Calculated properties

Q: What does HSE06+D3(BJ) give for a free-standing 2D crystal of TaPtSe5 in Cmcm (1L) (remark: doubtful)?
A: The mean density of states in a window of roughly ±0.2 eV centred on EF is 0.131 states/eV per atom.

Task: estimate the PBEsol result for Zn5Se2Te3 in Imm2.
Answer: formation energy per atom -0.49 eV per atom

Q: What does HSE06 give for Au substituting for Pt (6-fold site) in UPt5 in F-43m (20% Au)?
A: The mean density of states in a window of roughly ±0.4 eV centred on EF is 0.363 states/eV per atom, the spin polarisation of the electronic states near the Fermi level is 2.30 %, the total magnetic moment per cell is 2.027 μ_B and the largest on-site spin moment is 1.971 μ_B.

Task: estimate the HSE06 result for Ta5Ru6Ni in Immm.
Answer: calculated Eg 0.00 eV

Q: What does r²SCAN give for Ta5W in Cmmm?
A: The volume per atom is 17.6 Å^3/atom.

Task: estimate the revTPSS result for neutral V_Mo in ordered W0.75Mo0.25C in P-6m2 (pure-element reservoirs, 32-atom supercell) (remark: doubtful: it includes the strain energy of another functional's geometry).
Answer: defect formation enthalpy ΔHf 6.41 eV

Task: estimate the MS2 result for CuInSe2 in I-42m.
Answer: formation energy per atom -0.33 eV per atom
Experimentally, CuInSe2 (I-42d) has a formation enthalpy of -200 kJ/mol.

Task: estimate the r2SCAN+rVV10 result for P_Se (next to 2 Mn and 3 Ni) in a sheet of MnCoNiSe3 (substituted fraction x = 1/18) (remark: doubtful: the cells may be in different spin or electronic states, so their differences needn't come from the stated change).
Answer: mean density of states in a window of roughly ±0.4 eV centred on EF 0.494 states/eV per atom, spin polarisation of the electronic states near the Fermi level 28.96 %, total magnetic moment per cell 31.73 μ_B and largest on-site spin moment 3.944 μ_B

Task: estimate the PBEsol result for neutral V_Fe in ZrFe6Ge6 in P6/mmm (supercell of 39 atoms) (remark: not the ground state).
Answer: mean density of states in a window of roughly ±0.4 eV centred on EF 0.893 states/eV per atom, spin polarisation of the electronic states near the Fermi level -33.19 %, total magnetic moment per cell 23.28 μ_B and largest on-site spin moment 1.744 μ_B

Task: estimate the r2SCAN+D3(BJ) result for Br substituting for I (next to 1 Bi, 4 I, 4 O and 4 Y) in a sheet of YBiO2I2 (1 in 8).
Answer: substitution energy -0.55 eV

Q: What does PBEsol give for the (001) surface of HfNbAg in P4/nmm (9.6 Å film)?
A: The WF is 3.99 eV.

Task: estimate the optB88-vdW result for Ag_Ni in Zr2Ir2CoNiAl2 in P-4m2 (substituted fraction x = 1/4).
Answer: mean density of states in a window of roughly ±0.4 eV centred on EF 0.578 states/eV per atom, spin polarisation of the electronic states near the Fermi level 9.48 % and largest on-site spin moment 1.049 μ_B